Calculations on Y-doped tetragonal (P42/nmc) ZrO$_{2}$ with Y on 12.5% of cation sites and compensating vacancies on 3.12% of O sites (coherent with the (001) plane of the polar phase at +2% biaxial strain, in its own most stable orientation, one SQS supercell (Zr$_{28}$Y$_{4}$O$_{62}$)) with r2SCAN+rVV10 (remark: not checked against measurements; the tetragonal cell is distorted, and is tetragonal only on average) yield a pseudocubic short-axis length of 5.079 Å, a pseudocubic lattice parameter b$_{pc}$, with a$_{pc}$ ≤ b$_{pc}$ ≤ c$_{pc}$ of 5.203 Å and a longest pseudocubic lattice parameter of 5.388 Å.
Calculations on monoclinic (P21/c) HfO2 with Te on 6.25% of the cation sites (stress-free, one quasi-random Hf30Te2O64 cell) with HSE (remark: not checked against measurements) yield a pseudocubic short-axis length of 5.148 Å, a pseudocubic lattice parameter b$_{pc}$, with a$_{pc}$ ≤ b$_{pc}$ ≤ c$_{pc}$ of 5.180 Å and a longest pseudocubic lattice parameter of 5.330 Å.
With r2SCAN+rVV10, we obtain for Sc/V co-substituted ZrO$_{2}$ (monoclinic, P21/c) with cation fractions of 3.12% and 3.12%, respectively (0 GPa, Zr$_{30}$ScVO$_{64}$ quasirandom supercell, single configuration) (remark: not checked against measurements) a pseudocubic short-axis length of 5.125 Å, a pseudocubic lattice parameter b$_{pc}$, with a$_{pc}$ ≤ b$_{pc}$ ≤ c$_{pc}$ of 5.201 Å and a longest pseudocubic lattice parameter of 5.315 Å.
Calculations on tetragonal (P42/nmc) Hf0.5Zr0.5O2 with Mn on 9.38% of the cation sites and compensating vacancies on 4.69% of the O sites (stress-free, one quasi-random Zr15Hf14Mn3O61 cell) with DFT-LDA (remark: not checked against measurements; the tetragonal cell is distorted, and is tetragonal only on average; an electronic state is unsure) yield a pseudocubic short-axis length of 5.048 Å, a pseudocubic lattice parameter b$_{pc}$, with a$_{pc}$ ≤ b$_{pc}$ ≤ c$_{pc}$ of 5.049 Å and a longest pseudocubic lattice parameter of 5.052 Å.
With r2SCAN+rVV10, we obtain for polar orthorhombic ZrO$_{2}$ (space group Pca2₁) (epitaxial constraint: polar phase (001), biaxial strain -1%, orientation chosen by lowest energy for this phase) (remark: not checked against measurements) a pseudocubic short-axis length of 5.010 Å, a pseudocubic lattice parameter b$_{pc}$, with a$_{pc}$ ≤ b$_{pc}$ ≤ c$_{pc}$ of 5.116 Å and a longest pseudocubic lattice parameter of 5.218 Å.
With DFT-LDA, we obtain for tetragonal (P42/nmc) HfO2 with La on 6.25% of the cation sites, Y on 6.25% of the cation sites and compensating vacancies on 3.12% of the O sites (stress-free, one quasi-random Hf28La2Y2O62 cell) (remark: not checked against measurements; the tetragonal cell is distorted, and is tetragonal only on average) a pseudocubic short-axis length of 5.067 Å, a pseudocubic lattice parameter b$_{pc}$, with a$_{pc}$ ≤ b$_{pc}$ ≤ c$_{pc}$ of 5.071 Å and a longest pseudocubic lattice parameter of 5.100 Å.
Calculations on antipolar Pbca-ZrO$_{2}$ with 6.25% of the host cations replaced by silicon (coherent with the (111) plane of the polar phase at +2% biaxial strain, in its own most stable orientation, one SQS supercell (Zr$_{30}$Si$_{2}$O$_{64}$)) with DFT-LDA (remark: not checked against measurements) yield a pseudocubic short-axis length of 5.037 Å, a pseudocubic lattice parameter b$_{pc}$, with a$_{pc}$ ≤ b$_{pc}$ ≤ c$_{pc}$ of 5.058 Å and a longest pseudocubic lattice parameter of 5.219 Å.
Calculations on tetragonal (P42/nmc) ZrO2 with Ge on 6.25% of the cation sites (clamped to the polar phase's (001) plane at -3% biaxial strain, in its own lowest orientation, one quasi-random Zr30Ge2O64 cell) with GGA-PBEsol (remark: not checked against measurements) yield a pseudocubic short-axis length of 4.882 Å, a pseudocubic lattice parameter b$_{pc}$, with a$_{pc}$ ≤ b$_{pc}$ ≤ c$_{pc}$ of 5.121 Å and a longest pseudocubic lattice parameter of 5.250 Å.
Calculations on antipolar Pbca-Hf$_{0.5}$Zr$_{0.5}$O$_{2}$ with 25% of the host cations replaced by titanium (0 GPa, Hf$_{12}$Zr$_{12}$Ti$_{8}$O$_{64}$ quasirandom supercell, single configuration) with DFT-LDA (remark: not checked against measurements) yield a pseudocubic short-axis length of 4.886 Å, a pseudocubic lattice parameter b$_{pc}$, with a$_{pc}$ ≤ b$_{pc}$ ≤ c$_{pc}$ of 4.949 Å and a longest pseudocubic lattice parameter of 5.125 Å.
With r2SCAN+rVV10, we obtain for non-polar orthorhombic (Pbcn) HfO2 with Zr on 75% of the cation sites, with the dopants filling adjacent cation planes in turn, normal to the polar phase's a axis (stress-free, Zr24Hf8O64 cell) a pseudocubic short-axis length of 4.979 Å, a pseudocubic lattice parameter b$_{pc}$, with a$_{pc}$ ≤ b$_{pc}$ ≤ c$_{pc}$ of 5.202 Å and a longest pseudocubic lattice parameter of 5.678 Å.
With GGA-PBEsol, we obtain for tetragonal (P42/nmc) Hf0.5Zr0.5O2 with La on 12.5% of the cation sites and W on 6.25% of the cation sites (stress-free, one quasi-random Hf13Zr13La4W2O64 cell) (remark: not checked against measurements; the tetragonal cell is distorted, and is tetragonal only on average) a pseudocubic short-axis length of 5.094 Å, a pseudocubic lattice parameter b$_{pc}$, with a$_{pc}$ ≤ b$_{pc}$ ≤ c$_{pc}$ of 5.192 Å and a longest pseudocubic lattice parameter of 5.333 Å.
Calculations on antipolar Pbca-HfO$_{2}$ with 6.25% of the host cations replaced by silicon (coherent with the (111) plane of the polar phase at -3% biaxial strain, in its own most stable orientation, one SQS supercell (Hf$_{30}$Si$_{2}$O$_{64}$)) with r2SCAN+rVV10 (remark: not checked against measurements) yield a pseudocubic short-axis length of 4.935 Å, a pseudocubic lattice parameter b$_{pc}$, with a$_{pc}$ ≤ b$_{pc}$ ≤ c$_{pc}$ of 4.991 Å and a longest pseudocubic lattice parameter of 5.153 Å.
Calculations on Er-doped tetragonal (P42/nmc) HfO$_{2}$ with Er on 18.8% of cation sites and compensating vacancies on 4.69% of O sites (0 GPa, Hf$_{26}$Er$_{6}$O$_{61}$ quasirandom supercell, single configuration) with GGA-PBEsol (remark: not checked against measurements; the tetragonal cell is distorted, and is tetragonal only on average; nearer to cubic than to tetragonal) yield a pseudocubic short-axis length of 5.097 Å, a pseudocubic lattice parameter b$_{pc}$, with a$_{pc}$ ≤ b$_{pc}$ ≤ c$_{pc}$ of 5.108 Å and a longest pseudocubic lattice parameter of 5.127 Å.
With GGA-PBEsol, we obtain for antipolar orthorhombic Pbca ZrO$_{2}$ with a beryllium cation fraction of 3.12% and a compensating oxygen-vacancy concentration of 1.56% of O sites (0 GPa, Zr$_{31}$BeO$_{63}$ quasirandom supercell, single configuration) (remark: not checked against measurements) a pseudocubic short-axis length of 5.009 Å, a pseudocubic lattice parameter b$_{pc}$, with a$_{pc}$ ≤ b$_{pc}$ ≤ c$_{pc}$ of 5.082 Å and a longest pseudocubic lattice parameter of 5.255 Å.
With GGA-PBEsol, we obtain for Sr-doped tetragonal (P42/nmc) HfO$_{2}$ with Sr on 3.12% of cation sites and compensating vacancies on 1.56% of O sites (coherent with the (111) plane of the polar phase at -3% biaxial strain, in its own most stable orientation, one SQS supercell (Hf$_{31}$SrO$_{63}$)) (remark: not checked against measurements; the tetragonal cell is distorted, and is tetragonal only on average) a pseudocubic short-axis length of 5.092 Å, a pseudocubic lattice parameter b$_{pc}$, with a$_{pc}$ ≤ b$_{pc}$ ≤ c$_{pc}$ of 5.099 Å and a longest pseudocubic lattice parameter of 5.213 Å.
Calculations on aluminum-doped tetragonal ZrO$_{2}$ (P42/nmc), 6.25% of cation sites, with O vacancies on 1.56% (compensating) plus 3.12% (uncompensated) of O sites (0 GPa, Zr$_{30}$Al$_{2}$O$_{61}$ quasirandom supercell, single configuration) with GGA-PBEsol (remark: not checked against measurements) yield a pseudocubic short-axis length of 5.043 Å, a pseudocubic lattice parameter b$_{pc}$, with a$_{pc}$ ≤ b$_{pc}$ ≤ c$_{pc}$ of 5.044 Å and a longest pseudocubic lattice parameter of 5.146 Å.
With r²SCAN, we obtain for monoclinic (P21/c) Hf0.5Zr0.5O2 with Ge on 6.25% of the cation sites (clamped to the polar phase's (001) plane at -1% biaxial strain, in its own lowest orientation, one quasi-random Hf15Zr15Ge2O64 cell) (remark: not checked against measurements) a pseudocubic short-axis length of 4.978 Å, a pseudocubic lattice parameter b$_{pc}$, with a$_{pc}$ ≤ b$_{pc}$ ≤ c$_{pc}$ of 5.249 Å and a longest pseudocubic lattice parameter of 5.320 Å.
With GGA-PBEsol, we obtain for antipolar Pbca ZrO$_{2}$ co-doped with 12.5% Y and 6.25% Si on the cation sublattice and charge-compensated by 3.12% vacancies on the O sublattice (0 GPa, Zr$_{26}$Y$_{4}$Si$_{2}$O$_{62}$ quasirandom supercell, single configuration) (remark: not checked against measurements) a pseudocubic short-axis length of 5.066 Å, a pseudocubic lattice parameter b$_{pc}$, with a$_{pc}$ ≤ b$_{pc}$ ≤ c$_{pc}$ of 5.112 Å and a longest pseudocubic lattice parameter of 5.239 Å.
With r²SCAN, we obtain for antipolar Pbca Hf$_{0.5}$Zr$_{0.5}$O$_{2}$ co-doped with 6.25% Ga and 6.25% Sc on the cation sublattice and charge-compensated by 3.12% vacancies on the O sublattice (0 GPa, Hf$_{14}$Zr$_{14}$Ga$_{2}$Sc$_{2}$O$_{62}$ quasirandom supercell, single configuration) (remark: not checked against measurements) a pseudocubic short-axis length of 5.028 Å, a pseudocubic lattice parameter b$_{pc}$, with a$_{pc}$ ≤ b$_{pc}$ ≤ c$_{pc}$ of 5.069 Å and a longest pseudocubic lattice parameter of 5.217 Å.
With r2SCAN+rVV10, we obtain for tetragonal (P42/nmc) Hf0.5Zr0.5O2 with La on 12.5% of the cation sites and compensating vacancies on 3.12% of the O sites (stress-free, one quasi-random Hf14Zr14La4O62 cell) (remark: not checked against measurements; the tetragonal cell is distorted, and is tetragonal only on average) a pseudocubic short-axis length of 5.159 Å, a pseudocubic lattice parameter b$_{pc}$, with a$_{pc}$ ≤ b$_{pc}$ ≤ c$_{pc}$ of 5.169 Å and a longest pseudocubic lattice parameter of 5.176 Å.
With GGA-PBEsol, we obtain for Cd-doped tetragonal (P42/nmc) HfO$_{2}$ with Cd on 3.12% of cation sites and compensating vacancies on 1.56% of O sites (0 GPa, Hf$_{31}$CdO$_{63}$ quasirandom supercell, single configuration) (remark: not checked against measurements; the tetragonal cell is distorted, and is tetragonal only on average; the atoms moved further after the cell was relaxed, which leaves some stress) a pseudocubic short-axis length of 5.058 Å, a pseudocubic lattice parameter b$_{pc}$, with a$_{pc}$ ≤ b$_{pc}$ ≤ c$_{pc}$ of 5.058 Å and a longest pseudocubic lattice parameter of 5.167 Å.
With r²SCAN, we obtain for t-phase ZrO$_{2}$ (space group P42/nmc) with 3.12 cation% Zn and 3.12 cation% W (0 GPa, Zr$_{30}$ZnWO$_{64}$ quasirandom supercell, single configuration) (remark: not checked against measurements) a pseudocubic short-axis length of 5.091 Å, a pseudocubic lattice parameter b$_{pc}$, with a$_{pc}$ ≤ b$_{pc}$ ≤ c$_{pc}$ of 5.093 Å and a longest pseudocubic lattice parameter of 5.256 Å.
Calculations on antipolar orthorhombic (Pbca) Hf0.5Zr0.5O2 with Ce on 6.25% of the cation sites (clamped to the polar phase's (111) plane at -1% biaxial strain, in its own lowest orientation, one quasi-random Hf15Zr15Ce2O64 cell) with r2SCAN+rVV10 (remark: not checked against measurements) yield a pseudocubic short-axis length of 5.034 Å, a pseudocubic lattice parameter b$_{pc}$, with a$_{pc}$ ≤ b$_{pc}$ ≤ c$_{pc}$ of 5.072 Å and a longest pseudocubic lattice parameter of 5.238 Å.
Calculations on HfO$_{2}$:Sc (6.25 cat%) in the monoclinic P21/c phase with compensating V_O on 1.56% of sites (coherent with the (001) plane of the polar phase at +3% biaxial strain, in its own most stable orientation, one SQS supercell (Hf$_{30}$Sc$_{2}$O$_{63}$)) with r2SCAN+rVV10 (remark: not checked against measurements) yield a pseudocubic short-axis length of 5.078 Å, a pseudocubic lattice parameter b$_{pc}$, with a$_{pc}$ ≤ b$_{pc}$ ≤ c$_{pc}$ of 5.169 Å and a longest pseudocubic lattice parameter of 5.381 Å.